Q: What does r²SCAN on HSE06 geometries give for the Se(O) defect in cubic In2O3 (charge +1, spin 1/2, about C1 symmetry, nucleus: In with 5 O at 2.09 to 2.24 Å and 1 Se at 2.90 Å, 2.9 Å from the atom with the most spin) (remark: this charge is never the stable one; the isotropic part lacks core polarization)?
A: The Fermi contact hyperfine parameter a of ¹¹⁵In is 38.3 MHz and the ¹¹⁵In dipolar hyperfine coupling T (A∥ = A_iso + 2T) is 11.8 MHz.